Formula & System & Theory & Remark & Quadrupole coupling C_Q of ¹⁷O [MHz] \\
\hline
low-density amorphous InGaZnO₄ (5.24 g/cm³) & O atom (bonded to 2 In and 2 Zn; 3.53 Å from the defect) at interstitial H (charge +1; as a hydroxyl; nearest metals Zn at 2.6 Å, Zn at 2.6 Å, In at 2.8 Å, In at 2.9 Å and Ga at 3.2 Å) & LAK on r2SCAN geometries & such values missed their lab check; a learned potential made the glass & 2.84 \\